Compound  Space group  Case  Functional  Remark  Highest-frequency Γ mode without LO–TO splitting [cm⁻¹]  lab value
InGaPSb  Pmm2  -1.6% equibiaxial strain in (010)  DFT-PBEsol  without LO-TO splitting  306  -
GeC  P63/mmc  at 2 GPa  DFT (LDA)  without LO-TO splitting  905  -
MgCdGa  I-4m2  -  SevenNet-0 (machine-learned potential)  without LO-TO splitting  222  -
KLiTa2O6  R3  -1.5% equibiaxial strain in (0001)  DFT-PBEsol  without LO-TO splitting  941  -
Zr3GeO8  P2/m  -  MACE-MPA-0 (machine-learned potential)  without LO-TO splitting  732  -
Hg4S2TeSe  P-4m2  -  Stillinger-Weber (force field)  without LO-TO splitting  336  -
ordered Zr0.5Ti0.5N  P4/mmm  -  PET-OMAD-S (machine-learned potential)  without LO-TO splitting  578  -
ScAl3N4  Pm-3m  at 8 GPa  DFT (r2SCAN)  without LO-TO splitting  755  -
rock-salt ZrC  Fm-3m  -  DFT (r2SCAN)  without LO-TO splitting  404  zone-centre TO phonon = 13 THz, or 434 cm⁻¹ (zone-centre optical mode, TO and LO not distinguished)
BaCdOSe  Cmcm  -  PET-OMat-S (machine-learned potential)  without LO-TO splitting  521  -
HfZr2Nb2N5  R3m  -  DFT-PBE  without LO-TO splitting  520  -
zirconium(IV) selenide (ZrSe2)  P-3m1  under uniaxial strain of +2% in the [1-100] direction, other dimensions fixed  PBE+D3(BJ)  without LO-TO splitting  243  -